Simulation summary

amorphous In-Ga-Zn oxide (In:Ga:Zn = 1:3:2), O atom (bonded to 1 Ga and 2 Zn; 2.83 Å from the defect) at an O vacancy holding one H (charge +1; as H on metal; the missing O was bonded to 3 Ga; nearest metals Ga at 1.8 Å, Ga at 1.8 Å, Ga at 3.3 Å, Ga at 3.4 Å and Ga at 3.4 Å) / DFT-r2SCAN (remark: such values missed their lab check; a learned potential made the glass) / ¹⁷O quadrupolar coupling constant C_Q 3.29 MHz / quadrupolar asymmetry 0.81
amorphous Ga2O3, O atom (bonded to 3 Ga; 3.34 Å from the defect) at interstitial H (charge -1; as a hydroxyl; nearest metals Ga at 2.5 Å, Ga at 2.6 Å, Ga at 3.1 Å, Ga at 3.1 Å and Ga at 3.2 Å) / HSE06 on r²SCAN geometries (remark: such values missed their lab check; a learned potential made the glass; metals trap two of the electrons; includes a lasting rearrangement of the glass) / ¹⁷O quadrupolar coupling constant C_Q 6.62 MHz
amorphous ternary oxide containing gallium and zinc in a mole ratio of 2 to 1, O atom (bonded to 3 Ga; 3.50 Å from the defect) at interstitial H (charge -1; as a hydroxyl; nearest metals Ga at 2.4 Å, Ga at 2.5 Å, Ga at 2.6 Å, Ga at 2.8 Å and Zn at 3.0 Å) / DFT-r2SCAN (remark: such values missed their lab check; a learned potential made the glass; metals trap two of the electrons; includes a lasting rearrangement of the glass) / ¹⁷O quadrupolar coupling constant C_Q 5.15 MHz / quadrupolar asymmetry 0.74
amorphous oxide with a metal composition of In:Ga:Zn = 1:1:4, O atom (bonded to 1 In and 3 Zn; 3.46 Å from the defect) at interstitial H (charge +1; as a hydroxyl; nearest metals Zn at 2.3 Å, Ga at 2.6 Å, Ga at 2.7 Å, In at 2.9 Å and Zn at 2.9 Å) / DFT-r2SCAN (remark: such values missed their lab check; a learned potential made the glass; the sign means little, as η is near 1) / ¹⁷O quadrupolar coupling constant C_Q -1.73 MHz / quadrupolar asymmetry 0.95
amorphous ternary oxide containing indium and zinc in a mole ratio of 1 to 2, O atom (bonded to 3 In and 2 Zn at 1.95 to 2.48 Å), defect-free, quenched sample 7 / HSE06 on r²SCAN geometries (remark: such values missed their lab check; a learned potential made the glass) / ¹⁷O quadrupolar coupling constant C_Q 2.23 MHz
amorphous ternary oxide containing indium and zinc in a mole ratio of 1 to 1, O atom (bonded to 3 In and 1 Zn; 3.00 Å from the defect) at an O vacancy (charge 0; the missing O was bonded to 3 In; nearest metals In at 2.0 Å, In at 2.3 Å, In at 2.6 Å, Zn at 3.2 Å and Zn at 3.3 Å) / DFT-r2SCAN (remark: such values missed their lab check; a learned potential made the glass; it may ionize in a larger cell) / ¹⁷O quadrupolar coupling constant C_Q -2.71 MHz / quadrupolar asymmetry 0.48
amorphous oxide with a metal composition of In:Ga:Zn = 4:1:1, O atom (bonded to 2 In, 1 Ga and 1 Zn at 1.94 to 2.30 Å), defect-free, quenched sample 7 / DFT-r2SCAN (remark: such values missed their lab check; a learned potential made the glass) / ¹⁷O quadrupolar coupling constant C_Q 2.94 MHz / quadrupolar asymmetry 0.51
amorphous oxide with a metal composition of In:Ga:Zn = 1:4:1, O atom (bonded to 3 Ga at 1.81 to 1.93 Å), defect-free, quenched sample 8 / DFT-r2SCAN (remark: such values missed their lab check; a learned potential made the glass) / ¹⁷O quadrupolar coupling constant C_Q 4.83 MHz / quadrupolar asymmetry 0.23